Simulation summary

Task: estimate the r2SCAN meta-GGA result for K2FeIO6 (Fm-3m).
Answer: formation energy from the elements -1.20 eV atom⁻¹